First-principles data

crystal; space group; system; functional; remark; result
Pd2 Ta1; #71; ε_biax = +3.6% in the (001) plane, all other strains zero; MS2; -; average Fermi velocity 4.733 10⁵ m/s
Mo4 Nb1 Ti1; #216; -; RPA@r²SCAN; -; ΔEf 0.0 eV per atom
Ge5 P6 Si1; #8; -; HSEsol; doubtful; calculated bandgap energy 0.3 eV
Ba1 O7 Sr1 V2; #5; -; r²SCAN+D3(BJ); doubtful: the cell and its end members may not have kept one structure; mixing enthalpy with respect to C2/m Sr2V2O7 and C2/m Ba2V2O7 -1.192 meV per atom
Ag1 Cu1 Ir2; #123; -; HSEsol; -; elastic stiffness constant C44 76.07 GPa
Be3N2; P63/mmc; +2.4% biaxial strain in the (0001) plane; LDA; -; "strain energy per atom 12.81 meV per atom; mean in-plane stress σ∥ (positive = tensile) 13.22 GPa"
Cu1 F6 O2; #2; at 1 gigapascals; r²SCAN+D3(BJ); -; "unit cell dimension a 4.818 angstrom; unit-cell parameter b 4.797 angstrom; lattice constant c 4.848 angstrom; volumetric mass density 3.381 g/cm^3; mean nearest-neighbour distance 1.620 angstrom; ⟨dNN⟩ (Cu site, 6-fold coordination) 1.760 angstrom"
Nb10MnRe; I4/mmm; -; r2SCAN; -; "unit cell dimension a 4.553 angstrom; lattice constant c 19.78 angstrom; volumetric mass density 9.479 g/cm^3; mean nearest-neighbour distance 2.785 angstrom"
Sr2SnO4; Cmce; at 10 GPa; rigid-ion Morse (force field); "doubtful: the result may have an error that comes from the set-up or the analysis; without LO-TO splitting"; highest optical phonon frequency at Γ 859 cm⁻¹
Cu1 Ni1 Ru1 Ta1; #47; -; PET-OMat-S (machine-learned potential); -; "G_VRH 100.4 GPa; isotropic Young's modulus in the Voigt–Reuss–Hill (VRH) scheme 261.2 GPa; polycrystalline Poisson's ratio ν (Hill average) 0.300; isotropic aggregate VP 5.320 km/s; isotropic aggregate VS 2.841 km/s; ΘD (elastic) 396.9 K"
In1 Lu1 O3; #74; -; HSE06; -; calculated bandgap energy 3.3 eV
silver(II) triflate (AgC2S2O6F6); #2; -; rVV10; -; ΔEf -1.3 eV per atom